DFT results

formula  case  method  remark  minimum As–H bond length [Å]  length of the longest arsenic–hydrogen bond [Å]  bond length between adsorbate As and surface Si [Å]  height above the topmost non-hydrogen atom of the adsorbate-free surface [Å]
bare Si(100), with buckled dimers (p(2×2))  As atom (bonded to 3 H, and to Si of the surface) of intact adsorbed AsH3, coverage 0.85 per nm²  r2SCAN+rVV10  at best metastable, as a reacted form is lower  1.50  1.51  2.42  1.6